| Formula | Space group | Case | Method | Remark | Minimum Cu–Al interatomic distance in charge state +1 [Å] | Minimum Cu–Al interatomic distance in charge state 0 [Å] |
|---|---|---|---|---|---|---|
| Al4Sb3As | P-43m | Cu in an interstitial position (Cu_i), an ordered alloy | DD-RSH-CAM | this charge state isn't settled | 2.62 | 2.74 |